GaN (gallium(III) nitride), Fe hopping between interstitial positions, wurtzite, q = +1, unpaired electrons: 3 / CCSD(T) embedded in RPA+ (remark: In earlier runs, with structures that HSE06 relaxed itself, its barrier was 0.96 eV, so r2SCAN's may not suit this or the later methods; The program warned of embedding_open_shell_cut; this method missed its lab check) / migration barrier (within the (0 0 1) plane): 0.84 eV
SiO2 (silicon dioxide), Au hopping between interstitial positions, α-quartz, q = -1 / RPA+ on HSE06's orbitals (remark: this method missed its lab check) / migration barrier (along [0 0 1]): 0.40 eV
InGaAs2, Mg hopping between interstitial positions, ordered zinc-blende, q = +2 / RPA+ on r²SCAN's orbitals / migration barrier (within the (0 0 1) plane): 0.87 eV
SnO2 [P42/mnm], Ti migration by the interstitial mechanism, rutile, charge +3, unpaired electrons: 1 / r²SCAN (remark: At the lowest form or the saddle a carrier is only weakly bound, and spreads over much of the supercell) / migration barrier (along [0 0 1]): 0.62 eV / upper bound on the migration barrier (in all three dimensions): 1.33 eV
HfO2 (hafnia) [Pca2_1], B hopping between interstitial positions, polar orthorhombic, q = -1 / r²SCAN / migration barrier (along [1 0 0]): 1.21 eV / upper bound on the migration barrier (within the (0 1 0) plane): 1.71 eV / upper bound on the migration barrier (in all three dimensions): 2.22 eV
Ag (elemental silver) [Fm-3m], migration of the Cr_{Ag}–V_{Ag} pair, fcc / r²SCAN / migration barrier (in all three dimensions): 0.67 eV / top of the highest hop in which the guest moves: 0.67 eV / activation energy of diffusion: 1.53 eV / vacancy formation energy: 0.86 eV / solute-vacancy binding energy (positive if they attract): 0.00 eV; vs measured: Ag (phase not stated): activation energy of diffusion = 192.6 kJ/mol (single crystal, for Cr, 976 to 1231 K, radiotracer)
SiC (silicon carbide), migration of the B_{C}–V_{C} pair, 3C, q = +1 / RPA+ on r²SCAN's orbitals (remark: this method missed its lab check) / migration barrier (in all three dimensions): 5.55 eV
Al2O3 (aluminum oxide) [C2/m], Cl hopping between interstitial positions, θ-phase, q = -1 / HSE06 / migration barrier (along [0 1 0]): 0.46 eV